First-principles data

According to BEEF-vdW on rev-vdW-DF2 geometries, an ordered monolayer of the thiol C6H5F9S (R-SH → RS* + H*, R = 1H,1H,2H,2H-perfluorohexyl, H* on a surface anion) on clean monoclinic ZrO₂(1̄11) (remark: this kind of calculation missed its lab check; at one density or more, protons moved, so the layer isn't quite the equation's product) has an optimal packing density in terms of energy per molecule, comparing 2.25 and 3.38 of 2.25 molecules/nm².
According to optB88-vdW on rev-vdW-DF2 geometries, an ordered monolayer of the phosphonic acid C6H7O3P (R-PO(OH)2 → RPO3H* + ½ H2, R = phenyl) on bare Al(111) surface (remark: this kind of calculation missed its lab check) has a molecular areal density of lowest energy per molecule (candidates 3.63, 4.15 and 4.84) of 3.63 molecules/nm².
At the rev-vdW-DF2 level, an ordered monolayer of the phosphonic acid C6H6F9O3P (R-PO(OH)2 → RPO3H* + ½ H2, R = 1H,1H,2H,2H-perfluorohexyl) on bare Ir(111) (remark: this kind of calculation missed its lab check) shows a molecular areal density of lowest energy per molecule (candidates 2.24, 2.62 and 3.14) of 3.14 molecules/nm².
At the optB88-vdW on rev-vdW-DF2 geometries level, an ordered monolayer of the silanetriol C8H20O3Si (O-H* + R-Si(OH)3 → O-Si(OH)2R* + H2O, R = octyl) on hydroxylated rutile SnO2(110), with 4.7 terminal OH and 4.7 bridging OH per nm² (remark: this kind of calculation missed its lab check; sensitive to the slab's thickness; the silanes aren't cross-linked) shows an optimal packing density in terms of energy per molecule, comparing 3.11 and 4.66 of 3.11 molecules/nm².
At the rev-vdW-DF2 level, an ordered monolayer of the carboxylic acid C8H8O2 (R-COOH → RCOO* + H*, R = benzyl, H* on a surface anion) on bare AlN(101̄0) surface (remark: this kind of calculation missed its lab check) shows a molecular areal density of lowest energy per molecule (candidates 2.59, 3.24 and 4.32) of 2.59 molecules/nm².
At the r²SCAN+rVV10 on rev-vdW-DF2 geometries level, an ordered monolayer of the amine C12H27N (R-NH2 → RNH2*, R = dodecyl) on bare GaN(101̄0) surface (remark: this kind of calculation missed its lab check; at one density or more, protons moved, so the layer isn't quite the equation's product) shows a molecular areal density of lowest energy per molecule (candidates 2.43, 3.04 and 4.06) of 3.04 molecules/nm².
At the BEEF-vdW on rev-vdW-DF2 geometries level, an ordered monolayer of the phosphonic acid C6H7O3P (R-PO(OH)2 → RPO3H* + ½ H2, R = phenyl) on bare NiAl(110) surface (remark: this kind of calculation missed its lab check) shows an optimal packing density in terms of energy per molecule, comparing 3.46 and 4.33 of 3.46 molecules/nm².
At the rev-vdW-DF2 level, an ordered monolayer of the sulfonic acid C8H18O3S (R-SO3H → RSO3* + ½ H2, R = octyl) on bare RuAl(110) surface (remark: this kind of calculation missed its lab check; r2SCAN+rVV10's magnetism here may be an artefact) shows an optimal packing density in terms of energy per molecule, comparing 3.19 and 3.99 of 3.99 molecules/nm².
At the BEEF-vdW on rev-vdW-DF2 geometries level, an ordered monolayer of the carboxylic acid C12H25NO2 (R-COOH → RCOO* + ½ H2, R = 11-aminoundecyl) on bare Au(111) (remark: this kind of calculation missed its lab check; without the herringbone reconstruction) shows a molecular areal density of lowest energy per molecule (candidates 3.92, 4.58 and 5.49) of 4.58 molecules/nm².
At the BEEF-vdW on rev-vdW-DF2 geometries level, an ordered monolayer of the thiol C18H38S (R-SH → RS* + H*, R = octadecyl, H* on a surface anion) on bare α-Al2O3(0001) (remark: this kind of calculation missed its lab check) shows a molecular areal density of lowest energy per molecule (candidates 2.56, 3.41 and 5.11) of 3.41 molecules/nm².
At the r²SCAN+rVV10 on rev-vdW-DF2 geometries level, an ordered monolayer of the carboxylic acid C5H10O2 (R-COOH → RCOO* + ½ H2, R = butyl) on bare Rh(111) surface (remark: this kind of calculation missed its lab check) shows a molecular areal density of lowest energy per molecule (candidates 4.02, 4.6 and 5.36) of 4.60 molecules/nm².
At the rev-vdW-DF2 level, an ordered monolayer of the alcohol C10H5F17O (R-OH → RO* + ½ H2, R = 1H,1H,2H,2H-perfluorodecyl) on bare Mo(110) surface (remark: this kind of calculation missed its lab check) shows a molecular areal density of lowest energy per molecule (candidates 2.38, 2.86 and 3.58) of 2.86 molecules/nm².
According to r²SCAN+rVV10 on rev-vdW-DF2 geometries, an ordered monolayer of the amine C10H6F17N (R-NH2 → RNH2*, R = 1H,1H,2H,2H-perfluorodecyl) on bare tetragonal SrTiO3(001), SrO-ended (remark: this kind of calculation missed its lab check) has a molecular areal density of lowest energy per molecule (candidates 1.65, 2.2 and 3.3) of 1.65 molecules/nm².
At the rev-vdW-DF2 level, an ordered monolayer of the thiol C18H38S (R-SH → RS* + H*, R = octadecyl, H* on a surface anion) on bare MgO(100) surface (remark: this kind of calculation missed its lab check; at one density or more, protons moved, so the layer isn't quite the equation's product) shows a molecular areal density of lowest energy per molecule (candidates 3.25, 3.79 and 4.55) of 4.55 molecules/nm².
According to rev-vdW-DF2, an ordered monolayer of the alcohol C12H26O (R-OH → RO* + ½ H2, R = dodecyl) on bare Pt(111) (remark: this kind of calculation missed its lab check) has a molecular areal density of lowest energy per molecule (candidates 3.75, 4.28 and 5) of 3.75 molecules/nm².